Simulation summary

When a Zr-site vacancy in zircon (ZrSiO4) (charge -1, spin 1/2, about C1 symmetry, nucleus: Si with 4 O at 1.61 to 1.70 Å, 1.7 Å from the atom with the most spin) is calculated with DD-PBE0 on HSE06 geometries (remark: this charge is never the stable one; the state is in doubt), the net spin on the atom (in its Voronoi cell) is -0.004 electrons.
We ran DD-r²SCAN on Sc on Zn's site in ZnTe in F-43m (net spin 0 μB at charge +1 and 1 μB at charge 0) and found that its mass-weighted displacement ΔQ between the charge states (+1/0) is 2.12 amu^½ Å and its largest displacement of an atom between the charge states (+1/0) is 0.06 Å.
When S on O's site next to a vacancy of O in monoclinic HfO2 in P21/c (on the O site with 3 Hf neighbours at a mean 2.08 Å and the O site with 3 Hf neighbours at a mean 2.08 Å, net spin 1 μB at charge -1 and 0 μB at charge -2) is calculated with HISS (remark: it has rearranged away from the named sites; one charge is never the lowest (negative U); the host also self-traps holes; such values missed their lab check), the vertical emission energy if radiative (hole capture at charge -2) is 5.32 eV.
When an ordered monolayer of the phosphonic acid C2H7O3P (R-PO(OH)2 → RPO3H* + H*, R = ethyl, H* on a surface anion) on clean wurtzite ZnO(10-10) (2.39 molecules per nm², 2 per cell) is calculated with rev-vdW-DF2 (remark: this kind of calculation missed its lab check; such changes were mostly too negative; protons moved, so the layer isn't quite the equation's product), the change in work function on coating (the step in the vacuum level, with no band bending) is -0.19 eV.
When a Ga atom (bonded to 4 O; 3.22 Å from the defect) at an O vacancy holding one H (charge +1; as H on metal; the missing O was bonded to 1 In, 1 Ga and 2 Zn; nearest metals Ga at 1.8 Å, Zn at 2.2 Å, In at 2.5 Å, Zn at 2.9 Å and Ga at 3.2 Å) in amorphous indium gallium zinc oxide with an atomic ratio of In:Ga:Zn = 1:1:2 is calculated with DFT (r2SCAN) (remark: such values missed their lab check; a learned potential made the glass), the quadrupole coupling C_Q of ⁷¹Ga is 18.5 MHz and the field-gradient asymmetry η is 0.83.
We ran HSE06 on r²SCAN geometries on an In atom (with a share of the trapped electrons; neighbours O at 2.07, 2.13 and 2.18 Å; nearest metal Zn at 2.80 Å; 1.58 Å from the defect) at an O vacancy (charge 0; the missing O was bonded to 1 In, 2 Ga and 1 Zn; nearest metals In at 1.6 Å, Ga at 2.0 Å, Zn at 2.1 Å, Ga at 2.2 Å and Zn at 3.6 Å) in amorphous indium gallium zinc oxide with an atomic ratio of In:Ga:Zn = 1:3:2 (remark: such values missed their lab check, which had only other elements; a learned potential made the glass) and found that its quadrupole coupling C_Q of ¹¹⁵In is -294 MHz and its field-gradient asymmetry η is 0.54.
When the band of the bend of CH bonded to two C and Ru (mixed with the C-C stretch of CH3 bonded to C; the 2nd highest in wavenumber of 4 such; 2 modes per cell) at the reacting site after the step Cu(acac)2 → Cu(acac)* + acac* on bare (0001)-oriented Ru (1.0 nm² cell) is calculated with r²SCAN+rVV10 (remark: the product may have lower forms), the share of the named motion in the band is 35 %.
We ran DFT (r2SCAN) on Ir on Hf's site in HfC in Fm-3m (remark: not checked against measurements) and found that its solution energy (against bulk Ir and bulk Hf) is 4.66 eV.
When the reaction (CH3)3CNH2* → CH3C(CH2)(CH3)NH2* + H* on Ir(111) precovered with 1.9 hfac per nm² (1.61 nm² cell, hfac: hexafluoroacetylacetonate) is calculated with RPBE//rev-vdW-DF2 (remark: the reactant is unbound in this method, so this means little), the activation barrier from the adsorbed reactant is 0.84 eV.
When a single W adatom on Cu-substituted Ta(110) (Cu in 1/4 of the top layer) is calculated with r²SCAN+rVV10 (remark: the added element's arrangement is assumed), the distance to the nearest Ta atom (at the easiest hop's saddle) is 2.40 Å, the height above the clean surface's outermost atom (at the easiest hop's saddle) is 1.78 Å, the Bader charge (at the easiest hop's saddle) is -0.50 e and the magnitude of its Hirshfeld spin moment (at the easiest hop's saddle) is 0.78 μB.
When Si_C near the 4H-SiC(1-100)/SiO2 interface (1.9 Å into the 4H-SiC from interface 1, at a site bonded to 4 Si) is calculated with HISS (remark: one site in one model; one charge is only metastable; the same calculation in HSE06 missed its lab check), the transition level above valence band of 4H-SiC (+2/+1) is -0.40 eV.
We ran ωB97M(2) with measured sublimation enthalpies and rev-vdW-DF2's formation energy of the solid on the reaction MoCl5(g) + 13 SiHCl3(g) → MoSi2(s) + 11 SiCl4(g) + 13/2 H2(g) (remark: the same calculation in ωB97M-V missed its lab check) and found that its reaction enthalpy at 298 K is -5.90 eV.
We ran hybrid DFT (HSE06) on a Ti interstitial defect in α-aluminum(III) oxide in R-3c, #167 and found that its distance from the Ti atom to its nearest neighbour, O (charge -2) is 2.12 Å and its distance from the Ti atom to its nearest neighbour, O (charge -4) is 2.15 Å.
We ran r²SCAN+rVV10 on Pt replacing Ge in ordered GeSe0.25S0.75 in P-1, #2 (an ordered alloy, on the 2i site with 2 S + 1 Se neighbours at a mean 2.48 Å) and found that its Bader charge of the Pt atom (defect charge +1) is 0.12 e, its Bader charge of the Pt atom (defect charge 0) is -0.02 e, its Bader charge of the Pt atom (defect charge -2) is -0.21 e and its Bader charge of the Pt atom (defect charge -4) is -0.52 e.
We ran ωB97M-V/SMD//B3LYP-D4 with no outer waters on the [Hg(C2HO4)(H2O)5]⁺ cation in water (octahedral, singlet, ligand bound by 1 carboxyl O, protonated at carboxyl O; ligand, in any protonation state: oxalate) and found that its Wiberg bond order from Hg to the ligand's carboxyl O is 0.16, its lowest Wiberg bond order from Hg to water is 0.10 and its highest Wiberg bond order from Hg to water is 0.13.
When Be replacing Mg in rutile magnesium difluoride in P42/mnm, #136 is calculated with hybrid DFT (HSE06) (remark: the host's gap may be too narrow), the transition level above valence band (+1/0) is 0.15 eV and the transition level below conduction band (+1/0) is 9.31 eV.
When gaseous SiF2(OMe) (name: difluoro(methoxo)silicon) is calculated with binary-encounter-Bethe (BEB) theory on G0W0 levels//ωB97X-D3(BJ) (remark: not checked against measurements), the electron energy at the peak of the ionization cross section is 94 eV.
We ran hybrid DFT (HSE06) on N replacing O neighboring a H interstitial defect in cubic scandium sesquioxide (in its lowest form at each charge) (remark: not checked against measurements) and found that its change in formation energy at a hydrostatic volume change of -1.5% (charge 0) is 56 meV, its change in formation energy at a hydrostatic volume change of +1.5% (charge 0) is -55 meV, its change in formation energy at -2% biaxial strain in the (001) plane in the most favourable orientation (charge 0) is 45 meV, its change in formation energy at +2% biaxial strain in the (001) plane in the most favourable orientation (charge 0) is -107 meV, its change in formation energy at -1% strain under uniaxial stress along [110] in the most favourable orientation (charge 0) is -2 meV and its change in formation energy at +1% strain under uniaxial stress along [110] in the most favourable orientation (charge 0) is -39 meV.
When a surface Ga atom (bonded to 5 O, and to F of the adsorbate; 1.6 Å below the adsorbate-free surface's top heavy atom) beside reacted NF3 (split into NO (with O from the slab, with no bond to the surface) and 3 × F (on Ga)) on beta-Ga2O3 (010) (clean surface) (coverage 0.73 per nm²) is calculated with r²SCAN ΔSCF on r²SCAN+rVV10 geometries (remark: its lab check passed, but had no case like this; the surface is metastable, as it has a lower form; its calibration, in a metal, may not carry over; other products may be lower), the core-level Ga 2p3/2 binding energy (from the vacuum level of the adsorbate-free surface, calibrated to one measured line) is 1123.64 eV.
When Al replacing Zr neighboring W replacing Hf in ordered Hf0.5Zr0.5O2 in Pc, #7 (polar orthorhombic phase, Hf and Zr in alternate (001) planes, charge +2, spin 1/2, about C1 symmetry, nucleus: Al with 6 O at 1.92 to 1.99 Å, part of the defect, 1.93 Å from the atom with the most spin) is calculated with PBEsol on HSE06 geometries (remark: the isotropic part lacks core polarization), the isotropic ²⁷Al hyperfine coupling a is -23.0 MHz and the axial ²⁷Al hyperfine coupling b (A∥ = a + 2b) is 0.76 MHz.
When Si–N bond cleavage by aqueous OH⁻ in the silicon nitride cluster model SiF3-N(SiH3)2 (no further explicit waters, etchant at 1 mol/L, associative path) is calculated with ωB97M-V/SMD//B3LYP-D4 (remark: this method missed its lab check; with so few waters the separated reactants lie too high, so the etchant seems too reactive), the Gibbs energy of the reactant complex relative to the separated reactants (25 °C) is 15.6 kJ/mol, the Gibbs energy of the intermediate relative to the separated reactants (adduct, 25 °C) is -136.5 kJ/mol, the Gibbs energy of the second transition state relative to the separated reactants (Si-N breaks and H transfer, 25 °C) is -36.4 kJ/mol and the Gibbs energy of the product complex relative to the separated reactants (25 °C) is -110.9 kJ/mol.
We ran HSE06 ΔSCF on r²SCAN geometries on the O atom (of those within 4 Å) whose 1s level changes most at an O vacancy holding one H (charge -1; with two electrons trapped on metals) in amorphous In-Ga-Zn oxide (In:Ga:Zn = 1:3:6) (remark: not checked against measurements; a learned potential made the glass; without the cell's charged background, about 0.2 eV higher per unit of positive charge; some sites may ionize in a larger cell; some sites aren't minima in HSE06; some sites include a lasting rearrangement of the glass; most sites are probably less stable than at charge +1) and found that its core-level O 1s binding-energy shift (relative to its element's mean in the defect-free film, mean over the 3 sites where it's bonded to 1 In, 1 Ga and 2 Zn) is -0.62 eV and its core-level O 1s binding-energy shift (relative to its element's mean in the defect-free film, mean over the 5 sites where it's bonded to 4 Zn) is -0.64 eV.
When Pd_2 supported on β-Si3N4 (10-10) with 4.5 NH2 per nm² and 4.5 NH per nm² (lowest form found, unreacted with the surface) is calculated with DFT-PBEsol (remark: the same calculation in r2SCAN+rVV10 missed its lab check; may include a change of the surface itself), the binding energy per atom against isolated adatoms (positive if bound) is 0.16 eV and the energy to detach one atom as an isolated adatom is 0.32 eV.
We ran r²SCAN+rVV10 on rescaled r²SCAN geometries on the B–vacancy complex in wolfram (W) in Pm-3n, #223 (the lowest of the inequivalent W sites, B next to 8 W, including the vacancy's formation, B taken from α-rhombohedral B) (remark: not checked against measurements) and found that its solution energy (without zero-point energy) is 2.55 eV.